DFT results

| formula | case | theory | remark | vibrational frequency ν$_{min}$ of C (lowest of 3 modes, fixed host) [cm-1] | middle of the three C normal-mode frequencies in a rigid host [cm-1] | carbon vibrational wavenumber in the fixed host (highest of three modes) [cm-1] |
|---|---|---|---|---|---|---|
| an extra C atom in amorphous W64B20N16 | in one cell, at the highest saddle of the easiest endless path, with nearby atoms B 1.57, B 1.66, W 2.07, W 2.09, W 2.18 Å away | r2SCAN | a learned potential made the glass; no mode is imaginary here, as the unstable one also moves the host | 485 | 600 | 786 |